amorphous InGaZnO4 generated with a cooling rate of 3 K/ps, H atom (neighbours Zn at 1.81 Å (which has 4 O), Zn at 1.88 Å (4 O); nearest O at 2.45 and 2.47 Å) with the most spin in its sphere at interstitial H (charge 0; as H on metal; nearest metals Zn at 1.8 Å, Zn at 1.9 Å, In at 2.5 Å, Ga at 2.8 Å and Zn at 3.4 Å) by LAK on r2SCAN geometries (remark: a learned potential made the glass; the structure isn't a minimum in HSE06; this form is never the stable one in HSE06) -> isotropic ¹H hyperfine coupling 817 MHz, principal ¹H hyperfine value (smallest in size) 814 MHz, principal ¹H hyperfine value (middle in size) 817 MHz, principal ¹H hyperfine value (largest in size) 818 MHz
a-InGaZnO (In:Ga:Zn = 1:3:6), H atom (neighbours Zn at 1.67 Å (which has 3 O), In at 2.32 Å (5 O); nearest O at 2.72 and 2.74 Å) at an O vacancy holding one H (charge 0; as H on metal; the missing O was bonded to 1 In, 2 Ga and 1 Zn; nearest metals Ga at 1.7 Å, Ga at 1.9 Å, Zn at 1.9 Å, In at 2.6 Å and Ga at 3.2 Å) by r2SCAN (remark: not checked against measurements; a learned potential made the glass; this form is never the stable one in HSE06) -> isotropic ¹H hyperfine coupling 231 MHz, principal ¹H hyperfine value (smallest in size) 226 MHz, principal ¹H hyperfine value (middle in size) 228 MHz, principal ¹H hyperfine value (largest in size) 239 MHz
amorphous In-Zn oxide (In:Zn = 1:2), H atom (neighbours Zn at 1.66 Å (which has 3 O), Zn at 1.80 Å (4 O); nearest O at 2.38 and 2.61 Å) at interstitial H (charge 0; as H on metal; nearest metals Zn at 1.7 Å, Zn at 1.8 Å, Zn at 2.5 Å, Zn at 3.1 Å and In at 3.3 Å) by r2SCAN (remark: a learned potential made the glass; the structure isn't a minimum in HSE06; this form is never the stable one in HSE06) -> isotropic ¹H hyperfine coupling 311 MHz, principal ¹H hyperfine value (smallest in size) 310 MHz, principal ¹H hyperfine value (middle in size) 311 MHz, principal ¹H hyperfine value (largest in size) 313 MHz
a-InGaZnO (In:Ga:Zn = 2:1:1), H atom (neighbours In at 1.95 Å (which has 4 O), In at 2.03 Å (6 O); nearest O at 2.60 and 2.66 Å) at an O vacancy holding one H (charge 0; as H on metal; the missing O was bonded to 3 In and 1 Zn; nearest metals In at 1.8 Å, Zn at 2.1 Å, In at 2.2 Å, In at 2.4 Å and Ga at 3.3 Å) by LAK on r2SCAN geometries (remark: not checked against measurements; a learned potential made the glass; it may ionize in a larger cell; this form is never the stable one in HSE06) -> isotropic ¹H hyperfine coupling 215 MHz, principal ¹H hyperfine value (smallest in size) 213 MHz, principal ¹H hyperfine value (middle in size) 214 MHz, principal ¹H hyperfine value (largest in size) 217 MHz
non-crystalline Ga-Zn oxide of metal composition Ga:Zn = 5:1, H atom (neighbours Ga at 1.71 Å (which has 3 O), Ga at 1.78 Å (4 O); nearest O at 2.44 and 2.48 Å) at an O vacancy holding one H (charge 0; as H on metal; the missing O was bonded to 3 Ga; nearest metals Ga at 1.6 Å, Ga at 1.8 Å, Ga at 2.0 Å, Ga at 3.5 Å and Ga at 3.5 Å) by LAK on r2SCAN geometries (remark: not checked against measurements; a learned potential made the glass; the structure isn't a minimum in HSE06; this form is never the stable one in HSE06) -> isotropic ¹H hyperfine coupling 254 MHz, principal ¹H hyperfine value (smallest in size) 247 MHz, principal ¹H hyperfine value (middle in size) 252 MHz, principal ¹H hyperfine value (largest in size) 263 MHz
a-InGaZnO (In:Ga:Zn = 1:3:2), H atom (neighbours Zn at 1.65 Å (which has 3 O), Zn at 1.82 Å (4 O), In at 2.43 Å (5 O); nearest O at 2.50 and 2.65 Å) at an O vacancy holding one H (charge 0; as H on metal; the missing O was bonded to 1 In, 1 Ga and 1 Zn; nearest metals Zn at 1.8 Å, Ga at 1.8 Å, In at 2.5 Å, Ga at 3.1 Å and Zn at 3.2 Å) by HSE06 on r2SCAN geometries (remark: not checked against measurements; a learned potential made the glass; this form is never the stable one in HSE06) -> isotropic ¹H hyperfine coupling 101 MHz, principal ¹H hyperfine value (smallest in size) 97.0 MHz, principal ¹H hyperfine value (middle in size) 98.0 MHz, principal ¹H hyperfine value (largest in size) 109 MHz